GaSe (dopant: Zn, doping density: 10^19/cm³, growth: 900 °C at anion share 1); VASP (PBEsol with hybrid band edges); log10 of the holes per cm³ 16.39; log10 of the compensating charge per cm³ 18.24; supersaturation 0.349 eV
Ho2NiPdSb2 (space group P-4m2), no spin; DFT-r2SCAN (remark: 4f levels left out); calculated band gap 0.00 eV